Calculated properties

Formula	Case	Theory	Wiberg bond index (WBI) for the Ge-O bond to the departing group	Intrinsic atomic orbital (IAO) charge on the Ge center [e]	IAO atomic charge on the departing O atom [e]	Ge–F Wiberg index for the newly created bond
the first intermediate in the aqueous cleavage of the Ge-O bond of Ge(OH)3-OGe(OH)3 (a cluster model of GeO2) by HF	6 further explicit waters, etchant at 1 mol/L, associative path; at this point: adduct	ωB97M-V/SMD//B3LYP-D4	0.55	1.76	-0.94	0.48